First-principles data

formula & space group & case & method & remark & result \\
\hline
an extra B atom in amorphous Ta4N5 & - & in one cell, at the highest saddle of the easiest endless path, with nearby atoms N 1.43, Ta 2.16, Ta 2.28, Ta 2.52, Ta 2.64 Å away & r2SCAN & a learned potential made the glass; no mode is imaginary here, as the unstable one also moves the host & boron vibrational wavenumber in the fixed host (lowest of three modes) 259 cm⁻¹; B local vibrational mode (LVM) frequency (middle of three, fixed host) 431 cm⁻¹; wavenumber of the highest of three localised boron modes in a rigid host 992 cm⁻¹ \\
amorphous Ga-Zn oxide (Ga:Zn = 2:1) & - & O atom (bonded to 3 Ga; 2.96 Å from the defect) at interstitial H (charge -1; as a hydroxyl; nearest metals Ga at 2.4 Å, Zn at 2.5 Å, Zn at 2.7 Å, Ga at 3.2 Å and Ga at 3.2 Å) & LAK on r2SCAN geometries & such values missed their lab check; a learned potential made the glass; metals trap two of the electrons & ¹⁷O QCC (C_Q) 5.32 MHz \\
Si & - & Ni$_\text{i}$–Sn$_\text{Si}$ pair, spin magnetic moments of 1 and 0 μB in charge states +1 and 0, respectively & HISS & the pair isn't bound at some charges & ΔQ (+1/0) 1.19 amu^½ Å; largest shift in atomic position between the relaxed +1 and 0 charge states 0.09 angstrom \\
Sc- and W-codoped o-Hf$_{0.5}$Zr$_{0.5}$O$_{2}$ (Pca2₁), Sc at 12.5% and W at 6.25% of the cation sublattice & - & zero stress, single Hf$_{13}$Zr$_{13}$Sc$_{4}$W$_{2}$O$_{64}$ SQS, single domain, axis 1 ∥ long axis, axis 3 ∥ P (fluorite reference) & PBEsol & not checked against measurements & e33 piezoelectric coefficient -1.65 C/m²; e31 piezoelectric coefficient -2.20 C/m²; e32 piezoelectric coefficient -1.80 C/m²; e15 piezoelectric coefficient -0.40 C/m²; e24 piezoelectric coefficient 0.65 C/m² \\
Ir diffusion along the Σ5 (310)[001] symmetric tilt grain boundary in fcc Rh & - & - & r2SCAN & this method missed its lab check & activation energy for diffusion along [001] (including any defect formation energy) 1.54 eV \\
gas-phase dissociative electron attachment e⁻ + BMe2(NHtBu) → BMe2 + NHtBu⁻ & - & - & CCSD(T)//ωB97X-D3(BJ) & not checked against measurements & thermodynamic energy threshold E$_{thr}$ at 0 K 4.73 eV \\
reaction Ir(C2H4)2(Cp)* → Ir(C2H4)2* + (Cp)* on Ir(111) precovered with 5.0 O per nm² & - & 1.61 nm² of surface per periodic cell & harmonic transition-state theory on rev-vdW-DF2 & this method missed its lab check on clean surfaces' barriers; the saddle is mainly another motion than the bond's breaking; may be too fast, as any rise to the separated fragments isn't counted & decadic logarithm of the forward rate coefficient in s⁻¹ at 200 °C 1.5; decadic logarithm of the forward rate coefficient in s⁻¹ at 300 °C 3.3; decadic logarithm of the forward rate coefficient in s⁻¹ at 400 °C 4.5 \\
θ-Al2O3 & C2/m & Ga on Al's site next to Si on Al's site, charge +1, C1 symmetry, atom: the defect's Si, with 4 O as neighbours & r2SCAN & - & Einstein frequency along the stiffest axis (all other atoms fixed) 682 cm⁻¹; second-highest vibrational wavenumber from the single-atom partial Hessian (all other atoms frozen) 657 cm⁻¹; lowest vibrational wavenumber from the single-atom partial Hessian (all other atoms frozen) 611 cm⁻¹ \\
5-atom Pt cluster on β-Si$_{3}$N$_{4}$(10$\bar{1}$0) with 4.5 NH$_{2}$ and 4.5 NH per nm² & - & no reaction with the surface & r2SCAN+rVV10 & this method missed its lab check; may include a change of the surface itself; an atom lies within the surface; a lower flat form between the capping groups may have been missed; the flat form isn't level & heaped or upright minus flat-lying energy difference 0.06 eV \\
reaction Ti(CH3CH(CH3)O)4* → Ti(CH3CH(CH3)O)3(CH3C(CH3)O)* + H* on Si-terminated C54-TiSi2(111) precovered with 4.4 I per nm² & - & 1.82 nm² of surface per periodic cell & harmonic transition-state theory on optB88-vdW//rev-vdW-DF2 & the same calculation in rev-vdW-DF2 missed its lab check on clean surfaces' barriers; may be too fast, as any rise to the separated fragments isn't counted & decadic logarithm of the forward rate coefficient in s⁻¹ at 200 °C -0.5; decadic logarithm of the forward rate coefficient in s⁻¹ at 300 °C 1.6; decadic logarithm of the forward rate coefficient in s⁻¹ at 400 °C 3.0; log10(s$_{r}$) at 300 °C, with s$_{r}$ the reactive sticking coefficient without blocking by the layer -7.8 \\
a single Pt adatom on Ag(111) under 1.5% of biaxial tension & - & - & transition-state theory on r2SCAN+rVV10 & not checked against measurements; only a scale, as the barrier is under 3 kT & Γ$_{hop}$ per path in the easiest direction at 25 °C 1.9e+11 s⁻¹; Γ$_{hop}$ per path in the easiest direction at 100 °C 3e+11 s⁻¹; Γ$_{hop}$ per path in the easiest direction at 250 °C 5.1e+11 s⁻¹; Γ$_{hop}$ per path in the easiest direction at 400 °C 6.9e+11 s⁻¹ \\
NF$_{3}$ on the bare MgO(100) surface & - & non-dissociative adsorption, θ = 0.71 nm⁻² & ωB97M-V//r2SCAN+rVV10 & not checked against measurements; at best metastable, as a reacted form is lower in r2SCAN+rVV10 & electronic adsorption energy ΔE$_{ads}$, exothermic negative -0.31 eV \\
otherwise H-covered 3C-SiC(001)-2×1 & - & reaction SiHCl(g) → SiHCl* (addition to dangling bonds; the Si atom bridges the two sites) at the two atoms of one dimer (bare Si and bare Si), 1.52 nm² cell & r2SCAN+rVV10 & this method missed its lab check on barriers; no saddle was found & reaction barrier referenced to the starting point of the path 0.00 eV \\
α-cristobalite SiO$_{2}$(101) with a single-silanol density of 4.9 nm⁻² & - & reaction O-H* + SiHMe3 → O-SiMe3* + H2 (first ligand exchange), calculated in a cell of 1.63 square nanometers & r2SCAN+rVV10 & - & position of the slab's highest filled level on the vacuum scale prior to the reaction step -8.31 eV; slab LUMO energy relative to vacuum before the reaction step -1.59 eV; outward dipole moment of the cell at the transition state relative to the unreacted surface 0.40 e Å \\
decomposition of Al(CH$_{3}$)$_{2}$Cl* to Al(CH$_{3}$)Cl* + CH$_{3}$* on acac-covered Al/Sc-terminated Al$_{3}$Sc(111) at 2.5 acac/nm² & - & 2.03 nm² cell, acac: acetylacetonate & harmonic transition-state theory on rev-vdW-DF2 & this method missed its lab check on clean surfaces' barriers; the barrier may be too high, as the path starts above the reactants' lowest state; may be too fast, as any rise to the separated fragments isn't counted & decadic logarithm of the forward rate coefficient in s⁻¹ at 200 °C 0.6; decadic logarithm of the forward rate coefficient in s⁻¹ at 300 °C 2.7; decadic logarithm of the forward rate coefficient in s⁻¹ at 400 °C 4.1; log10(s$_{r}$) at 300 °C, with s$_{r}$ the reactive sticking coefficient without blocking by the layer -4.1 \\
subsurface N interstitial in Ti$_{5}$Si$_{3}$(0001) (Si/Ti termination) & - & least tightly bound of 2 adsorbed N per cell (4.2 per nm²), incorporated at its most favorable site 2.15 to 4.3 Å into the slab, with the others kept on the surface & r2SCAN+rVV10 on rescaled rev-vdW-DF2 geometries & the same calculation in rev-vdW-DF2 missed its lab check on pure metals; the slab may have a lower magnetic state; reference state: metastable, as a structure with one of the layer's atoms under the surface lies lower & ΔE relative to on-surface N -3.28 eV \\